r2SCAN meta-GGA predicts that a C atom occupying a N lattice site in a sheet of BN (boron nitride) (1 out of 16) has a substitution energy of 4.3 eV.
PET-OMat-S (machine-learned potential) predicts that an Ag atom occupying a Ni lattice site in Ni$_{4}$Fe (No. 12) (1 out of 24) has a substitution energy of 1.2 eV.
r2SCAN meta-GGA gives V substituting for Ge in GeSnO4 (Cmmm) (1 in 4) a substitution energy of -2.6 eV.
PET-OMat-S (machine-learned potential) gives Zr substituting for Ti (15-fold site) in Ti7Nb3Si6 (P-62m) (1 in 14) a substitution energy of -0.2 eV.
DFT (PBEsol) gives a Pb atom occupying an In lattice site (next to 3 As and 1 P) in ordered In$_{0.5}$Ga$_{0.5}$P$_{0.5}$As$_{0.5}$ (No. 156) (1 out of 8) (remark: doubtful) a substitution energy of 1.2 eV.
DFT (PBEsol) gives Li substituting for Hg in CdHgZn2Se2S2 (Pm) (1 in 4) a substitution energy of -1.2 eV.
DFT (PBE) predicts that an O atom occupying a N lattice site (site 1 of 6) in Al$_{2}$Ga$_{3}$InN$_{6}$ (No. 8) (1 out of 12) has a substitution energy of -1.3 eV.
PBEsol+D3(BJ) predicts that an In atom occupying a Ge lattice site (site 2 of 2) in ordered Ge$_{0.75}$Si$_{0.25}$O$_{2}$ (No. 5) (1 out of 6) (remark: doubtful: it includes the strain energy of another functional's geometry) has a substitution energy of 3.7 eV.
r²SCAN+rVV10 predicts that Pb substituting for Sn in A15 Nb3Sn (Pm-3n) (1 in 8) has a substitution energy of 1.0 eV.
DFT (PBE) predicts that a Pb atom occupying an In lattice site in AlInScN$_{3}$ (No. 156) (1 out of 4) (remark: doubtful: it includes the strain energy of another functional's geometry) has a substitution energy of 2.6 eV.
DFT (PBEsol) gives a Zr atom occupying a Fe lattice site in TaPb$_{2}$FeO$_{6}$ (No. 225) (1 out of 4) a substitution energy of -6.6 eV.
revPBE predicts that a La atom occupying a Sr lattice site in ordered SrHf$_{0.5}$Zr$_{0.5}$O$_{3}$ (No. 87) (1 out of 8) (remark: doubtful: it includes the strain energy of another functional's geometry) has a substitution energy of 0.9 eV.
PET-OMat-S (machine-learned potential) gives a W atom occupying a Nb lattice site in NbTaCN (No. 160) (1 out of 7) a substitution energy of 1.8 eV.
DFT-LDA predicts that an Al atom occupying a Zn lattice site in rock-salt zinc oxide (No. 225) (1 out of 16) (remark: doubtful: it includes the strain energy of another functional's geometry) has a substitution energy of -2.4 eV.
DFT (PBEsol) predicts that Ce substituting for Y in Cs2AgYCl6 (Fm-3m) (1 in 4) (remark: doubtful) has a substitution energy of 0.8 eV.
DFT (PBE) gives a Zn atom occupying an Au lattice site in NaAuF$_{4}$ (sodium tetrafluoroaurate) (No. 140) (1 out of 4) (remark: doubtful) a substitution energy of -1.7 eV.